First-principles data

With ωB97X-D3(BJ), we obtain for the gas-phase ligand exchange TaH3Cp2 + Al(CH3)3 → TaH2(CH3)Cp2 + AlH(CH3)2 a bond length r(Ta–H) (reactant 1, reacting bond) of 1.77 Å, a MBO(Ta–H) for the reacting bond in the first reactant of 0.92, a Hirshfeld stockholder charge of the first reactant's tantalum atom of 0.25 e, an internuclear distance of the reacting Al–C bond in the second reactant of 1.96 Å, a Mayer bond index for the Al-C bond that reacts in the second reactant of 1.05 and an Al Hirshfeld charge (reactant 2) of 0.59 e.